Relaxed structures from a DFT study of Pt on Ge's site at the 90° Shockley partial in Ge (Fd-3m)

They can include metastable forms and reference structures, such as a clean host or a free molecule. Learned potentials proposed many of the starting structures, and made any amorphous part.

The defect in the dipole's cell (Ge575Pt, charge -1, net moment 1 μB), relaxed in r2SCAN:
576
Lattice="19.6782 -19.7375 0.0104 21.9969 19.7375 -0.0297 0 0 16.0607" pbc="T T T"
Ge 20.5 -16.855 0.009
Ge 22.781 -16.017 0.011
Ge 15.728 -13.57 0.006
Ge 22.693 -13.558 0.009
Ge 18.047 -12.74 0.01
Ge 24.972 -12.691 0.008
Ge 11.003 -10.307 0.011
Ge 18.02 -10.273 0.009
Ge 24.949 -10.248 0.007
Ge 20.343 -9.451 0.009
Ge 20.377 -6.989 0.012
Ge 27.274 -6.99 0.004
Ge 15.733 -6.162 0.003
Ge 22.7 -6.163 0.01
Ge 29.581 -6.203 0.028
Ge 8.612 -6.145 0.006
Ge 15.838 -3.692 0.005
Ge 22.812 -3.705 0.014
Ge 3.826 -2.877 0.015
Ge 18.213 -2.882 0.007
Ge 25.136 -2.87 0.003
Ge 18.529 -0.429 0.013
Ge 25.448 -0.423 0.007
Ge 1.122 0.415 0.021
Ge 20.864 0.413 -0.003
Ge 35.507 2.814 -0.014
Ge 7.671 2.918 -0.005
Ge 21.157 2.867 0.006
Ge 14.358 3.017 0.019
Ge 30.578 3.552 0.022
Ge 23.506 3.696 0.004
Ge 37.812 3.7 -0.015
Ge 16.662 3.76 0.006
Ge 30.637 6.062 0.006
Ge 16.722 6.196 0.007
Ge 23.612 6.158 0.002
Ge 32.985 6.921 -0.018
Ge 19.028 7.003 0
Ge 25.953 6.97 0.002
Ge 25.982 9.44 -0.004
Ge 12.158 9.455 -0.013
Ge 19.047 9.452 -0.001
Ge 14.459 10.25 0.02
Ge 21.35 10.28 -0.009
Ge 28.315 10.257 0.004
Ge 14.43 12.681 0.048
Ge 21.313 12.738 -0.015
Ge 28.289 12.736 -0.009
Ge 16.715 13.505 -0.023
Ge 23.618 13.564 -0.017
Ge 23.52 16.025 -0.021
Ge 29.618 -3.755 0.051
Ge 31.925 -3.008 0.148
Ge 3.489 -0.413 0.076
Ge 7.948 0.449 0.071
Ge 13.925 0.639 0.277
Ge 32.435 -0.657 0.652
Ge 11.605 0.648 1.307
Ge 34.76 -0.626 1.701
Ge 11.042 3 1.843
Ge 12.198 -6.085 1.942
Ge 12.236 -3.579 1.876
Ge 28.732 -0.43 1.942
Ge 8.715 7.068 1.94
Ge 17.037 -16.856 2.009
Ge 19.333 -16.016 2.017
Ge 19.231 -13.559 2.014
Ge 26.123 -13.525 2
Ge 14.497 -12.801 2.012
Ge 21.534 -12.732 2.014
Ge 14.499 -10.303 2.007
Ge 21.503 -10.274 2.013
Ge 28.378 -10.247 1.986
Ge 16.839 -9.466 2.018
Ge 30.694 -9.502 2.007
Ge 9.836 -9.441 2.02
Ge 23.806 -9.437 2.016
Ge 30.689 -7.085 2.017
Ge 16.876 -6.986 2.024
Ge 23.837 -6.986 2.017
Ge 9.844 -6.93 2.009
Ge 19.222 -6.172 2.022
Ge 26.146 -6.164 2.011
Ge 5.033 -3.688 2.029
Ge 19.331 -3.705 2.029
Ge 26.237 -3.711 2.012
Ge 35.223 -3.011 1.997
Ge 21.679 -2.877 2.019
Ge 7.355 -2.827 2.041
Ge 14.682 -2.819 1.99
Ge 21.935 -0.419 2.023
Ge 17.495 0.419 2.044
Ge 24.285 0.412 1.99
Ge 39.349 0.416 1.958
Ge 4.261 2.887 2.011
Ge 17.721 2.875 2.018
Ge 24.646 2.86 2.013
Ge 34.155 3.52 1.987
Ge 27.042 3.642 1.993
Ge 20.043 3.701 2.015
Ge 6.506 3.769 1.98
Ge 13.272 3.895 2.001
Ge 34.152 6.043 1.984
Ge 27.121 6.123 2.002
Ge 20.147 6.159 2.009
Ge 13.299 6.3 2.013
Ge 29.485 6.913 2.029
Ge 15.61 7.029 2.015
Ge 22.467 6.992 2.006
Ge 29.505 9.419 2.009
Ge 15.612 9.456 2.022
Ge 22.499 9.454 2.002
Ge 17.904 10.278 2.006
Ge 24.821 10.28 1.999
Ge 17.863 12.722 1.999
Ge 24.794 12.747 1.995
Ge 20.15 13.554 1.993
Ge 27.115 13.58 1.997
Ge 20.048 16.006 1.98
Ge 22.326 16.848 1.982
Ge 22.003 19.309 1.985
Ge 32.976 -6.289 2.098
Ge 32.967 -3.868 2.15
Ge 28.547 -2.899 2.053
Ge 15.18 -0.388 2.087
Ge 4.665 0.435 2.083
Ge 31.69 2.746 2.091
Ge 7.081 -0.355 2.195
Ge 31.045 0.344 2.377
Ge 11.744 -0.358 3.612
Ge 35.763 0.35 3.794
Ge 11.133 -2.766 3.911
Ge 38.175 -0.438 3.917
Ge 9.885 3.854 3.864
Ge 9.872 6.277 3.924
Ge 20.508 -16.851 4.024
Ge 22.787 -16.01 4.028
Ge 15.724 -13.586 4.014
Ge 22.689 -13.559 4.022
Ge 18.045 -12.752 4.02
Ge 24.976 -12.727 4.018
Ge 11.004 -10.308 4.023
Ge 18.022 -10.284 4.02
Ge 24.939 -10.283 4.018
Ge 20.343 -9.46 4.021
Ge 27.232 -9.464 4.002
Ge 13.333 -9.432 4.006
Ge 20.379 -6.998 4.023
Ge 27.234 -7.037 4.015
Ge 13.352 -6.926 3.985
Ge 29.545 -6.309 4.015
Ge 22.699 -6.166 4.023
Ge 8.682 -6.056 4.028
Ge 15.714 -6.133 4.029
Ge 29.568 -3.904 4.028
Ge 36.337 -3.77 4.029
Ge 15.791 -3.651 4.039
Ge 22.805 -3.708 4.024
Ge 8.671 -3.534 4.022
Ge 3.798 -2.887 4.025
Ge 18.186 -2.867 4.038
Ge 25.126 -2.885 4.019
Ge 3.468 -0.423 4.029
Ge 25.337 -0.426 4.012
Ge 1.139 0.424 3.997
Ge 27.652 0.375 3.955
Ge 28.149 2.809 4.04
Ge 35.481 2.82 3.964
Ge 14.295 2.905 3.985
Ge 21.16 2.87 4.026
Ge 7.619 3.017 4.014
Ge 16.609 3.704 4.022
Ge 23.507 3.703 4.016
Ge 37.803 3.683 3.979
Ge 16.701 6.157 4.02
Ge 23.618 6.169 4.013
Ge 32.993 6.919 4.003
Ge 19.01 6.979 4.015
Ge 25.963 6.985 4.003
Ge 12.161 7.067 4.018
Ge 19.037 9.431 4.009
Ge 12.156 9.484 4.027
Ge 25.999 9.463 4.004
Ge 14.47 10.237 4.039
Ge 21.34 10.268 4.01
Ge 28.339 10.295 4.007
Ge 21.305 12.726 4.002
Ge 28.337 12.792 4
Ge 16.72 13.523 4.016
Ge 23.606 13.555 3.999
Ge 23.501 16.012 3.99
Ge 18.903 16.847 3.988
Ge 18.488 -0.412 4.103
Ge 14.04 0.442 4.069
Ge 20.851 0.416 4.059
Ge 30.599 3.565 4.132
Ge 30.639 6.072 4.071
Ge 14.454 12.658 4.068
Ge 31.8 -3.011 4.161
Ge 8.047 0.628 4.299
Ge 31.226 -0.656 4.675
Ge 10.358 0.639 5.343
Ge 28.921 -0.646 5.749
Ge 34.902 -0.451 5.916
Ge 39.349 0.41 5.926
Ge 10.92 2.981 5.872
Ge 17.014 -16.864 6.022
Ge 19.317 -16.028 6.03
Ge 19.222 -13.568 6.031
Ge 26.121 -13.51 6.041
Ge 14.55 -12.744 6.022
Ge 21.527 -12.742 6.032
Ge 14.527 -10.264 6.011
Ge 21.494 -10.284 6.032
Ge 28.385 -10.257 6.005
Ge 23.797 -9.455 6.026
Ge 30.685 -9.462 6.039
Ge 9.837 -9.445 6.032
Ge 16.861 -9.448 6.026
Ge 16.894 -6.978 6.025
Ge 23.821 -7.007 6.031
Ge 30.681 -7.04 6.047
Ge 9.844 -6.939 6.031
Ge 19.237 -6.167 6.03
Ge 26.126 -6.201 6.025
Ge 12.193 -6.092 6.01
Ge 26.188 -3.764 6.031
Ge 5.013 -3.709 6.023
Ge 19.349 -3.705 6.033
Ge 12.224 -3.589 5.987
Ge 28.493 -3.023 6.013
Ge 21.697 -2.874 6.036
Ge 35.171 -2.922 6.011
Ge 7.316 -2.822 6.017
Ge 24.316 0.421 6.041
Ge 4.266 2.9 6.026
Ge 17.706 2.87 6.037
Ge 24.633 2.875 6.031
Ge 13.232 3.738 6.002
Ge 20.038 3.695 6.032
Ge 27.005 3.689 6.026
Ge 34.309 3.66 6.012
Ge 6.516 3.793 6.043
Ge 34.228 6.138 6.005
Ge 13.268 6.183 6.01
Ge 20.143 6.157 6.026
Ge 27.106 6.159 6.021
Ge 8.731 7.048 5.959
Ge 15.577 6.98 6.028
Ge 22.467 6.984 6.023
Ge 29.462 6.964 6.042
Ge 15.598 9.417 6.04
Ge 22.498 9.447 6.017
Ge 29.496 9.452 6.022
Ge 17.897 10.244 6.017
Ge 24.818 10.271 6.012
Ge 17.871 12.687 6.008
Ge 24.786 12.737 6.005
Ge 20.149 13.555 6.007
Ge 27.106 13.562 6.006
Ge 20.061 16.013 5.999
Ge 22.341 16.852 6
Ge 22.035 19.319 5.972
Ge 32.982 -6.273 6.076
Ge 32.956 -3.851 6.118
Ge 14.638 -2.817 6.074
Ge 6.798 -0.384 6.127
Ge 21.984 -0.421 6.05
Ge 4.493 0.432 6.063
Ge 17.324 0.425 6.115
Ge 31.986 2.795 6.118
Ge 14.897 -0.349 6.213
Ge 32.621 0.378 6.371
Ge 10.226 -0.39 7.622
Ge 27.955 0.343 7.85
Ge 10.851 -2.802 7.917
Ge 36.039 0.38 7.898
Ge 9.887 3.841 7.914
Ge 20.499 -16.855 8.041
Ge 22.781 -16.017 8.042
Ge 15.734 -13.564 8.037
Ge 22.693 -13.558 8.04
Ge 18.053 -12.736 8.041
Ge 24.972 -12.691 8.039
Ge 11.009 -10.296 8.041
Ge 18.024 -10.268 8.04
Ge 24.949 -10.248 8.038
Ge 13.346 -9.454 8.022
Ge 20.347 -9.447 8.04
Ge 27.25 -9.429 8.013
Ge 13.381 -6.965 8.001
Ge 20.382 -6.984 8.044
Ge 27.272 -6.989 8.033
Ge 15.737 -6.158 8.036
Ge 22.707 -6.158 8.042
Ge 8.612 -6.143 8.036
Ge 36.329 -3.799 7.992
Ge 8.527 -3.667 8.026
Ge 15.844 -3.689 8.04
Ge 22.82 -3.696 8.048
Ge 3.827 -2.876 8.047
Ge 18.22 -2.879 8.045
Ge 25.154 -2.873 8.043
Ge 25.535 -0.427 7.976
Ge 38.341 -0.436 7.969
Ge 28.208 2.812 7.986
Ge 35.523 2.819 8.02
Ge 7.67 2.918 8.026
Ge 21.16 2.868 8.043
Ge 23.508 3.697 8.045
Ge 37.824 3.706 8.016
Ge 16.66 3.761 8.04
Ge 30.649 6.092 8.03
Ge 16.721 6.197 8.04
Ge 23.612 6.161 8.035
Ge 9.863 6.263 7.969
Ge 32.998 6.936 8.011
Ge 12.163 7.035 8.011
Ge 19.026 7.005 8.032
Ge 25.951 6.98 8.031
Ge 25.98 9.448 8.025
Ge 12.158 9.456 8.019
Ge 19.047 9.453 8.03
Ge 14.463 10.241 8.044
Ge 21.35 10.282 8.024
Ge 28.315 10.261 8.034
Ge 21.314 12.74 8.018
Ge 28.289 12.74 8.021
Ge 16.722 13.503 8.005
Ge 23.618 13.566 8.016
Ge 23.521 16.026 8.013
Ge 18.898 16.834 8.001
Ge 29.58 -6.189 8.051
Ge 29.613 -3.743 8.064
Ge 3.488 -0.413 8.109
Ge 18.541 -0.427 8.058
Ge 1.12 0.415 8.056
Ge 7.946 0.449 8.101
Ge 20.886 0.413 8.052
Ge 14.357 3.016 8.052
Ge 30.62 3.591 8.051
Ge 14.439 12.669 8.069
Ge 31.929 -3 8.158
Ge 13.921 0.639 8.311
Ge 32.498 -0.653 8.632
Ge 11.601 0.648 9.338
Ge 34.787 -0.641 9.717
Ge 12.236 -3.577 9.906
Ge 11.04 3.001 9.874
Ge 17.038 -16.855 10.046
Ge 19.233 -13.556 10.046
Ge 26.123 -13.524 10.031
Ge 14.505 -12.793 10.043
Ge 21.536 -12.729 10.046
Ge 14.505 -10.296 10.038
Ge 21.507 -10.27 10.044
Ge 28.376 -10.244 10.018
Ge 30.69 -9.491 10.035
Ge 23.81 -9.431 10.047
Ge 30.681 -7.073 10.045
Ge 23.846 -6.978 10.049
Ge 9.845 -6.926 10.039
Ge 26.155 -6.154 10.044
Ge 12.2 -6.082 9.973
Ge 35.228 -3.027 10.017
Ge 14.682 -2.817 10.022
Ge 28.832 -0.419 9.982
Ge 24.424 0.4 10.03
Ge 39.353 0.417 10.009
Ge 4.261 2.888 10.043
Ge 24.677 2.859 10.039
Ge 34.172 3.535 10.016
Ge 27.065 3.648 10.027
Ge 20.044 3.703 10.049
Ge 6.506 3.77 10.011
Ge 13.27 3.896 10.031
Ge 27.131 6.132 10.024
Ge 34.162 6.056 10.014
Ge 20.147 6.161 10.04
Ge 13.298 6.301 10.043
Ge 15.609 7.032 10.046
Ge 22.468 6.993 10.04
Ge 8.714 7.071 9.971
Ge 29.508 9.428 10.038
Ge 22.499 9.455 10.034
Ge 17.903 10.279 10.037
Ge 24.821 10.279 10.032
Ge 17.863 12.722 10.03
Ge 24.794 12.747 10.028
Ge 20.15 13.556 10.026
Ge 27.115 13.58 10.029
Ge 20.048 16.007 10.014
Ge 22.326 16.848 10.017
Ge 22.005 19.31 10.027
Ge 19.334 -16.015 10.05
Ge 16.845 -9.46 10.05
Ge 9.84 -9.436 10.051
Ge 16.884 -6.98 10.055
Ge 32.979 -6.307 10.109
Ge 19.232 -6.166 10.055
Ge 32.976 -3.894 10.149
Ge 5.032 -3.688 10.061
Ge 19.348 -3.698 10.063
Ge 26.263 -3.697 10.056
Ge 21.705 -2.87 10.061
Ge 28.578 -2.888 10.087
Ge 7.354 -2.827 10.072
Ge 15.179 -0.386 10.119
Ge 22.023 -0.417 10.054
Ge 4.664 0.435 10.116
Ge 17.494 0.421 10.078
Ge 31.717 2.771 10.116
Ge 17.721 2.878 10.051
Ge 29.493 6.924 10.058
Ge 15.611 9.458 10.054
Ge 7.08 -0.355 10.226
Ge 31.151 0.358 10.349
Ge 11.741 -0.358 11.641
Ge 35.721 0.339 11.84
Ge 11.132 -2.766 11.941
Ge 9.884 3.855 11.895
Ge 15.722 -13.587 12.047
Ge 24.976 -12.724 12.049
Ge 27.232 -9.456 12.034
Ge 13.336 -9.427 12.037
Ge 13.355 -6.923 12.015
Ge 29.542 -6.286 12.048
Ge 38.148 -0.44 11.956
Ge 1.14 0.424 12.035
Ge 35.47 2.815 12.002
Ge 14.294 2.906 12.015
Ge 7.619 3.017 12.045
Ge 23.523 3.694 12.043
Ge 37.795 3.679 12.013
Ge 23.625 6.162 12.04
Ge 9.871 6.278 11.954
Ge 33 6.929 12.033
Ge 19.009 6.981 12.045
Ge 25.971 6.975 12.034
Ge 12.159 7.071 12.047
Ge 19.036 9.433 12.04
Ge 26.002 9.456 12.033
Ge 21.339 10.269 12.041
Ge 28.341 10.292 12.039
Ge 21.303 12.727 12.034
Ge 28.337 12.79 12.032
Ge 16.715 13.52 12.047
Ge 23.606 13.553 12.032
Ge 23.499 16.011 12.024
Ge 18.894 16.848 12.019
Ge 20.509 -16.85 12.057
Ge 22.787 -16.008 12.06
Ge 22.689 -13.557 12.054
Ge 18.044 -12.751 12.051
Ge 11.009 -10.301 12.053
Ge 18.025 -10.282 12.052
Ge 24.941 -10.279 12.05
Ge 20.348 -9.455 12.053
Ge 20.391 -6.992 12.056
Ge 27.239 -7.027 12.052
Ge 22.714 -6.155 12.059
Ge 8.682 -6.057 12.059
Ge 15.718 -6.13 12.059
Ge 29.586 -3.876 12.083
Ge 36.329 -3.776 12.06
Ge 22.841 -3.696 12.064
Ge 15.795 -3.648 12.068
Ge 8.67 -3.535 12.052
Ge 31.844 -3.034 12.146
Ge 3.797 -2.887 12.057
Ge 18.192 -2.864 12.067
Ge 25.175 -2.868 12.076
Ge 3.469 -0.423 12.064
Ge 18.508 -0.411 12.122
Ge 25.494 -0.419 12.085
Ge 14.035 0.444 12.097
Ge 20.883 0.414 12.074
Ge 27.866 0.379 12.079
Ge 28.197 2.837 12.077
Ge 21.172 2.869 12.051
Ge 16.607 3.708 12.052
Ge 30.651 6.085 12.097
Ge 16.699 6.161 12.052
Ge 12.152 9.49 12.054
Ge 14.466 10.242 12.069
Ge 14.446 12.662 12.099
Ge 30.621 3.587 12.159
Ge 8.048 0.628 12.33
Ge 31.131 -0.727 12.578
Ge 10.358 0.64 13.374
Pt 29.11 -0.512 13.921
Ge 34.804 -0.473 13.948
Ge 10.92 2.982 13.903
Ge 14.524 -10.269 14.042
Ge 28.384 -10.257 14.035
Ge 12.193 -6.093 14.04
Ge 12.223 -3.589 14.016
Ge 35.16 -2.93 14.044
Ge 7.316 -2.823 14.048
Ge 39.332 0.407 13.959
Ge 34.281 3.645 14.045
Ge 13.232 3.741 14.031
Ge 34.217 6.126 14.037
Ge 13.267 6.186 14.038
Ge 8.73 7.048 13.989
Ge 22.47 6.98 14.049
Ge 22.499 9.443 14.045
Ge 17.895 10.246 14.048
Ge 24.821 10.264 14.042
Ge 17.866 12.688 14.041
Ge 24.788 12.732 14.036
Ge 20.145 13.555 14.038
Ge 27.107 13.56 14.037
Ge 20.053 16.013 14.03
Ge 22.334 16.852 14.032
Ge 22.025 19.318 14.005
Ge 17.009 -16.865 14.054
Ge 19.314 -16.028 14.061
Ge 19.223 -13.566 14.062
Ge 26.121 -13.509 14.071
Ge 14.541 -12.75 14.053
Ge 21.529 -12.736 14.063
Ge 21.501 -10.275 14.063
Ge 30.683 -9.461 14.069
Ge 9.836 -9.447 14.063
Ge 16.858 -9.45 14.056
Ge 23.807 -9.439 14.057
Ge 16.894 -6.979 14.054
Ge 23.844 -6.984 14.065
Ge 30.673 -7.04 14.075
Ge 9.844 -6.941 14.062
Ge 32.972 -6.271 14.111
Ge 19.237 -6.167 14.059
Ge 26.155 -6.154 14.062
Ge 32.944 -3.851 14.148
Ge 5.014 -3.711 14.054
Ge 19.353 -3.705 14.06
Ge 26.289 -3.701 14.083
Ge 21.701 -2.873 14.063
Ge 28.599 -2.872 14.081
Ge 14.637 -2.817 14.101
Ge 22 -0.42 14.068
Ge 4.497 0.432 14.094
Ge 17.325 0.426 14.131
Ge 24.339 0.411 14.064
Ge 4.267 2.9 14.056
Ge 17.708 2.87 14.062
Ge 24.646 2.866 14.058
Ge 20.041 3.694 14.054
Ge 27.021 3.675 14.067
Ge 6.517 3.793 14.073
Ge 27.112 6.146 14.054
Ge 20.145 6.156 14.052
Ge 15.575 6.986 14.06
Ge 29.466 6.955 14.076
Ge 15.594 9.425 14.073
Ge 29.497 9.445 14.055
Ge 6.801 -0.385 14.158
Ge 14.897 -0.348 14.236
Ge 31.954 2.767 14.151
Ge 32.46 0.32 14.397
Ge 10.228 -0.39 15.653
Ge 27.836 0.253 15.836
Ge 10.852 -2.803 15.947
Ge 35.984 0.371 15.911
Ge 9.888 3.841 15.944
Ge 27.25 -9.431 16.043
Ge 13.378 -6.97 16.03
Ge 36.316 -3.797 16.03
Ge 38.303 -0.441 15.991
Ge 28.165 2.738 16.036
Ge 9.864 6.263 15.998
Ge 12.164 7.035 16.041
Ge 18.887 16.832 16.033
Ge 13.341 -9.46 16.052
Ge 8.528 -3.668 16.056
